First-principles data

CuSe (copper(II) selenide) in Pmmn, spin-restricted / r²SCAN+rVV10 / ρ$_{calc}$: 6.15 g/cc / E$_{coh}$: 3.53 eV/atom / DOS at the Fermi level: 0.694 per eV per atom [experiment: CuSe (P63/mmc): density = 5.99 g/cm³ (298 K), cohesive energy = 603 kJ/mol, or 3.12 eV per atom (heats of formation)]
SrYPd$_{2}$Bi$_{3}$ in Pm / r²SCAN / ρ$_{calc}$: 8.85 g/cc / signed distance to the hull of all other phases (positive above): 20 meV/atom / E$_{coh}$: 3.81 eV/atom / DOS at the Fermi level: 0.29 per eV per atom
Cu3BeFe8O16 in C2 / r²SCAN+U / ρ$_{calc}$: 5.17 g/cc / signed distance to the hull of all other phases (positive above): 121 meV/atom
Mn$_{3}$NiSi$_{4}$ in P2$_{1}$ / r²SCAN / ρ$_{calc}$: 6.05 g/cc / E$_{coh}$: 4.47 eV/atom / DOS at the Fermi level: 0.41 per eV per atom